DFT results

Formula, Space group, Case, Theory, Remark, Result
LaTiGe3, P63/mmc, r2SCAN structure, HSE06 + Boltzmann transport with a constant relaxation time, the same calculation in r2SCAN missed its lab check on Hall coefficients for a constant mean free path; a component's sign depends on the scattering that is assumed, ordinary weak-field Hall coefficient at 295 K (negative if electron-like) (field along a) 0.724 ×10⁻¹⁰ m³/C; ordinary weak-field Hall coefficient at 295 K (negative if electron-like) (field along c) -7.01 ×10⁻¹⁰ m³/C; ordinary weak-field Hall coefficient at 295 K (negative if electron-like) (averaged over directions) -1.85 ×10⁻¹⁰ m³/C
alpha-quartz O2Si, -, "Si-site Os, charge +1, spin 1/2, about C2 symmetry, nucleus: Si with 4 O at 1.59 to 1.67 Å, 3.18 Å from the atom with the most spin, mean of 2 alike", PBEsol on HSE06 geometries, the isotropic part lacks core polarization, isotropic ²⁹Si hyperfine coupling a -1.80 MHz; axial ²⁹Si hyperfine coupling b (A∥ = a + 2b) -0.66 MHz
initially clean β-Si3N4(10-10) surface with 2 N replaced by 3 O at each of 3.0 sites per nm², -, 1.32 nm² slab cell, r2SCAN+rVV10, "a rebuilt layer, which a real surface needn't reach; this coverage is unstable against its neighbours, or a lower structure was missed", number of broken back bonds in the cell 3
bare (-111)-oriented monoclinic ZrO2 surface, -, "ordered monolayer of the phosphonic acid C6H7O3P (R-PO(OH)2 → RPO3H* + H*, R = phenyl, H* on a surface anion)", optB88-vdW on rev-vdW-DF2 geometries, "not checked against measurements; a small difference, which magnifies errors; at one density or more, protons moved, so the layer isn't quite the equation's product", "reaction energy per added molecule (on going from 2.25 to 4.51 per nm², negative if favourable) -2.4 eV"
AlN, #216, "(111) coherent twin boundary, rotation-type twin", r2SCAN with an RPA correction, not checked against measurements, fault energy -85.6 mJ/m²
pair of neutral Na and Ta atoms in vacuum, -, "lowest-lying state found, rV(r)/(Z_1Z_2) in atomic units", scalar-relativistic r2SCAN, "not checked against measurements; lacks spin-orbit coupling, which matters here", screening function (1.5 Å apart) 0.00156; screening function (1.6 Å apart) 0.00114; screening function (1.8 Å apart) 0.000625; screening function (2 Å apart) 0.000339; screening function (2.2 Å apart) 0.000119; screening function (2.4 Å apart) -2.56e-05
reaction Hf(NH2)2(g) + e⁻ → Hf(NH2)⁺(g) + NH2(g) + 2e⁻, -, -, PBE0-D3(BJ)//ωB97X-D3(BJ), not checked against measurements; the spin-orbit correction may lower a closed shell slightly too much, thermochemical threshold energy at 0 K 10.60 eV
aqueous oxidation of the Si-Si bond of SiH(GeH3)2-SiH3 (a cluster model of SiGe) by peracetic acid, -, "single-step oxidation in 1 M etchant, 3 extra water molecules treated explicitly", PBE0-D3(BJ)/SMD//B3LYP-D4, this method missed its lab check, "Gibbs energy of the reactant complex relative to the separated reactants (25 °C) 21.8 kJ/mol; Gibbs energy of the transition state relative to the separated reactants (2 Si-O bonds form, Si-Si breaks, O-O breaks and 2 H transfers, 25 °C) 101.2 kJ/mol; Gibbs energy of the product complex relative to the separated reactants (25 °C) -435.2 kJ/mol"
elementary step CH2NH2* → CH2NH* + H* on Si-terminated MoSi2(10-11) (hexagonal phase), -, -, optB88-vdW//rev-vdW-DF2, not checked against measurements; the surface itself rearranges, reaction energy (each species adsorbed separately) -0.45 eV
Al(111) with one Al atom 4.7 Å below the surface replaced by Mo, -, -, rev-vdW-DF2, this method missed its lab check on pure metals, "substitution energy (Mo taken from solid Mo, Al returned to solid Al) -0.86 eV"
gas-phase dissociative ionization e⁻ + SiH3(nPr) → SiH2(nPr) + H⁺ + 2 e⁻, -, -, B2GP-PLYP-D3(BJ)//ωB97X-D3(BJ), not checked against measurements, thermochemical threshold energy at 0 K 17.42 eV
reaction CHCHC(C(C)(CH))CHCHC* → CHCHCCHCHC* + CHCC* on Ru(10-11), -, -, RPBE//rev-vdW-DF2, -, activation barrier from the adsorbed reactant 1.05 eV